{"formula": "cubic Mg3BaTe4", "sg": "Pm-3m", "xc": "DFT-LDA", "mean atomic volume [Å³ per atom]": 30.3}
{"formula": "tetragonal AlIn3Sb4", "sg": "P-4m2", "xc": "r2SCAN+D4+SOC", "mean atomic volume [Å³ per atom]": 33.3}
{"formula": "CdInGaSe2Te2", "sg": "C2", "case": "+2.4% uniaxial strain along [001]", "xc": "r2SCAN meta-GGA", "mean atomic volume [Å³ per atom]": 31.7}
{"formula": "rhombohedral RhAu2CsCl6", "sg": "R-3", "xc": "DFT (PBEsol)", "mean atomic volume [Å³ per atom]": 29.2}
{"formula": "rhombohedral Zr2CO", "sg": "R-3m", "xc": "DFT-LDA", "mean atomic volume [Å³ per atom]": 12.1}
{"formula": "orthorhombic Cu3Mo", "sg": "Pmm2", "xc": "r2SCAN meta-GGA", "mean atomic volume [Å³ per atom]": 12.7}
{"formula": "cubic LiRb2SbCl6", "sg": "Fm-3m", "xc": "HSE06 hybrid DFT", "mean atomic volume [Å³ per atom]": 28.4}
{"formula": "hexagonal Nb2MgB6", "sg": "P6/mmm", "xc": "PET-OMAD-S (machine-learned potential)", "mean atomic volume [Å³ per atom]": 9.1}